{"compound": "monoclinic Rb2CeY2S6", "space_group": "C2/m, #12", "method": "r²SCAN+rVV10", "E_f [eV/atom]": -2.13}